DFT results

According to RPBE, S at the Rh(111)/3C-SiC(111) coincidence interface with Si-terminated SiC (areal solute density 1/0.75 nm⁻², commensurate 4:3 surface cells, θ = 30°, ε(SiC) = 0.7%, 0.7%) (remark: the same calculation in r2SCAN missed its lab check; an idealized interface, with no sites tried inside the SiC; the conductor would break within itself first) has a ΔW_sep per solute atom (Rice-Wang), solute on the Rh fracture surface, negative for embrittlement of -2.69 eV. According to PBEsol, the interfacial nitrogen interstitial in coincidence-matched tetragonal MoSi₂(110)/3C-SiC(111) with the SiC slab terminated by Si (areal solute density 1/0.71 nm⁻², commensurate 4:9 surface cells, θ = 0.1°, ε(SiC) = -2%, -2.3%) (remark: the same calculation in r2SCAN missed its lab check; an idealized interface, with no sites tried inside the SiC; includes a transfer of charge that parted faces wouldn't have) has a change in ideal work of separation per segregant atom, Rice-Wang thermodynamic model, segregant on the SiC fracture surface (negative if embrittling) of -0.43 eV. According to r2SCAN, interstitial O at the Σ11 (113)[1-10] symmetric tilt grain boundary in fluorite CoSi2 (one solute atom per 0.94 nm²) (remark: not checked against measurements; the host has moments that may be an artifact; the fracture surfaces are metastable) has a Rice-Wang embrittlement energy per solute atom, signed negative for embrittlers and positive for cohesion enhancers, solute not redistributed after cleavage of 0.21 eV, a W_sep(segregated) − W_sep(clean), as-cleaved solute position of 0.04 J m-2 and a free-surface segregation energy from an interstitial site in bulk CoSi₂ (negative if bound), solute left where the cleavage finds it of -0.95 eV. At the r2SCAN level, Cu substituting for Co at the coincidence interface of B20 CoSi(001) with Ti-terminated TiN(111) (one solute atom per 1.15 nm², matched at 6:15 surface cells, rotated by 0°, TiN strained by 1.5% and -2.4%) (remark: this method missed its lab check; an idealized interface, with no sites tried inside the TiN; the host has moments that may be an artifact; the interface was relaxed in a higher electronic state; the conductor would break within itself first) shows a change in ideal work of separation per segregant atom, Rice-Wang thermodynamic model, segregant on the TiN fracture surface (negative if embrittling) of 1.04 eV and a change in interfacial work of separation ΔW_sep per area, solute on the TiN side after fracture of 0.14 J m-2. At the r2SCAN level, substitutional Co on the Al site at the Σ3 (111)[11̄0] symmetric tilt grain boundary of CsCl-type NiAl (solute coverage of one atom per 0.57 nm²) (remark: not checked against measurements) shows a change in ideal work of separation per segregant atom, Rice-Wang thermodynamic model, segregant at its most favourable site on either fracture surface (negative if embrittling) of -0.04 eV, a W_sep(segregated) − W_sep(clean), solute at the lowest-energy site on either fracture surface of -0.01 J m-2 and a ΔE_seg,surf vs substitutional site in bulk NiAl, most stable site on either fracture surface, negative if bound of -0.11 eV. At the r2SCAN level, interfacial Cl in the Mo(110)/N-TiN(111) coincidence interface (N-terminated TiN) (areal solute density 1/0.98 nm⁻², commensurate 14:13 surface cells, θ = 0.8°, ε(TiN) = 0.2%, -2.7%) (remark: this method missed its lab check; an idealized interface, with no sites tried inside the TiN; the fracture surfaces are metastable) shows a ΔW_sep per solute atom (Rice-Wang), solute on the Mo fracture surface, negative for embrittlement of -5.04 eV and a change in ideal work of separation per area, solute remaining on the Mo surface of -0.82 J m-2. According to RPBE, interstitial O at the coincidence interface of tetragonal MoSi2(110) with Ta-terminated WC-type TaN(0001) (one solute atom per 0.71 nm², matched at 4:9 surface cells, rotated by 0.1°, TaN strained by 2.8% and 2.5%) (remark: the same calculation in r2SCAN missed its lab check; an idealized interface, with no sites tried inside the TaN; the conductor would break within itself first) has a change in ideal work of separation per segregant atom, Rice-Wang thermodynamic model, segregant on the MoSi₂ fracture surface (negative if embrittling) of -0.59 eV. At the PBEsol level, Mo solute at the (202̄1)[12̄10] symmetrical tilt grain boundary in hcp Ru (solute coverage of one atom per 0.72 nm²) (remark: only its sign in r2SCAN was checked against measurements) shows a Rice-Wang embrittlement energy per solute atom, signed negative for embrittlers and positive for cohesion enhancers, solute not redistributed after cleavage of 0.13 eV. At the r2SCAN level, aluminum at the [11̄0] tilt Σ3 (111) symmetric coincidence-site-lattice grain boundary in BCC Mo (solute coverage of one atom per 0.69 nm²) (remark: only its sign was checked against measurements) shows a Rice-Wang embrittlement energy per solute atom, signed negative for embrittlers and positive for cohesion enhancers, solute not redistributed after cleavage of -0.46 eV and a W_sep(segregated) − W_sep(clean), as-cleaved solute position of -0.11 J m-2. According to RPBE, O at the Ir(111)/TaN(0001) coincidence interface with Ta-terminated WC-type TaN (areal solute density 1/1.02 nm⁻², commensurate 16:13 surface cells, θ = 13.9°, ε(TaN) = 2.7%, 2.7%) (remark: the same calculation in r2SCAN missed its lab check; an idealized interface, with no sites tried inside the TaN; the conductor would break within itself first) has a ΔW_sep per solute atom (Rice-Wang), solute on the Ir fracture surface, negative for embrittlement of 0.55 eV. According to r2SCAN, F in an interstitial site at the (011) twin boundary of MnP-structured NiSi (solute coverage of one atom per 0.66 nm²) (remark: not checked against measurements) has a change in ideal work of separation per segregant atom, Rice-Wang thermodynamic model, segregant at its most favourable site on either fracture surface (negative if embrittling) of -4.79 eV, a W_sep(segregated) − W_sep(clean), solute at the lowest-energy site on either fracture surface of -1.16 J m-2 and an E(solute at its most stable site on either fracture surface) − E(solute on an interstitial site in bulk NiSi) of -5.34 eV. According to PBEsol, interstitial oxygen at the (113)[11̄0] Σ11 symmetric tilt grain boundary of fluorite NiSi₂ (solute coverage of one atom per 0.72 nm²) (remark: not checked against measurements) has a Rice-Wang embrittlement energy per solute atom, signed negative for embrittlers and positive for cohesion enhancers, solute not redistributed after cleavage of -0.59 eV.